Calculated properties

DFT-PBEsol gives Ag4TiTe4 [I-42m] (biaxially strained by -1.5% in the (110) plane) a lowest Γ-point phonon frequency excluding acoustic modes (imaginary reported as negative) of 31.58 cm⁻¹.